Calculated properties

surface reaction HI(ads) → H(ads) + I(ads) on Mo(111) / harmonic transition-state theory on RPBE//rev-vdW-DF2 / log10 of the rate constant of the forward reaction in s⁻¹ at 200 °C: 11.7 / log10 of the rate constant of the forward reaction in s⁻¹ at 300 °C: 12.0 / log10 of the rate constant of the forward reaction in s⁻¹ at 400 °C: 12.1 / 300 °C reverse rate constant per site at unit coverages, log10(k/s⁻¹): -9.2 / log₁₀ of the surface reaction probability per collision from the gas phase at 300 °C: -1.6
conversion of *cyclo[C(CH2CH3)(O)CHCHCHCH] to *EtCp and *O on the (10-15) facet of Ru / harmonic transition-state theory on rev-vdW-DF2 (remark: this method missed its lab check on barriers) / log10 of the rate constant of the forward reaction in s⁻¹ at 200 °C: 11.5 / log10 of the rate constant of the forward reaction in s⁻¹ at 300 °C: 11.8 / log10 of the rate constant of the forward reaction in s⁻¹ at 400 °C: 12.0 / 300 °C reverse rate constant per site at unit coverages, log10(k/s⁻¹): -1.7
elementary step C2H5* + O* → C2H4* + OH* on Rh(211) / harmonic transition-state theory on optB88-vdW//rev-vdW-DF2 (remark: the same calculation in rev-vdW-DF2 missed its lab check on barriers) / log10 of the forward rate constant in s⁻¹ at 200 °C, per site at unit coverages: 0.4 / log10 of the forward rate constant in s⁻¹ at 300 °C, per site at unit coverages: 2.5 / log10 of the forward rate constant in s⁻¹ at 400 °C, per site at unit coverages: 4.0 / 300 °C reverse rate constant per site at unit coverages, log10(k/s⁻¹): -1.6